Computed values

Compound & Case & Method & Remark & Fragmentation energy at 0 K [eV] \\
\hline
loss of N$_{2}$ from gas-phase Fe(CO)$_{3}$(N$_{2}$)⁺ to form Fe(CO)$_{3}$⁺ & - & ωB97M-V//ωB97X-D3(BJ) & not checked against measurements; far from the other functionals; a ground state's spin is unsure & 0.67 \\
breakup of the free negative ion SFCl⁻ into SF and Cl⁻ fragments & - & ωB97M-V//ωB97X-D3(BJ) & not checked against measurements & 1.00 \\
gas-phase dissociation MoEtCl4⁻ → MoEtCl3 + Cl⁻ & - & ωB97M-V//ωB97X-D3(BJ) & not checked against measurements & 2.26 \\
gas-phase dissociation Li(MeCp)⁺ → Li⁺ + MeCp & - & ωB97M-V//ωB97X-D3(BJ) & not checked against measurements & 1.65 \\
gas-phase reaction RhH(PF$_{3}$)$_{2}$⁻ → RhH(PF$_{3}$)⁻ + PF$_{3}$ & - & ωB97M-V//ωB97X-D3(BJ) & not checked against measurements & 1.66 \\
the gas-phase dissociation Hf(NMe2)3(OH)⁺ → Hf(NMe2)2(OH) + NMe2⁺ & - & ωB97M-V//ωB97X-D3(BJ) & not checked against measurements; a ground state's spin is unsure; the ion is taken intact, though it has a lower isomer & 5.85 \\
the gas-phase dissociation CuCp(CO)⁻ → Cu(CO) + Cp⁻ & - & ωB97M-V//ωB97X-D3(BJ) & not checked against measurements; the ion is at best metastable & 1.88 \\
gas-phase dissociation SnMe3(NC4H8)⁻ → SnMe2(NC4H8) + CH3⁻ & ligand: pyrrolidino & ωB97M-V//ωB97X-D3(BJ) & not checked against measurements; the ion is at best metastable & 2.32 \\